Simulation summary

dried amorphous SiO2 surface with strained, exposed Si and a free OH density of 1.4 nm⁻², Si atom (in C4H12NSi; bonded to 2 H and N, and to O of the surface) of reacted SiH2(NEt2)2 (split into C4H12NSi (on O) and C4H10N (on Si)), coverage 0.69 per nm² | r2SCAN on r2SCAN+rVV10 geometries (remark: one small patch, and a learned potential made the glass; the surface is metastable, as it has a lower form; other products may be lower) | Si Bader charge (ground state) 2.90 e | atoms-in-molecules (AIM) charge on Si with the core vacancy present and its charge counted 2.50 e | extra electrons in the adsorbate's Bader volumes with the core hole relative to the ground state (overestimate of charge transfer) 0.23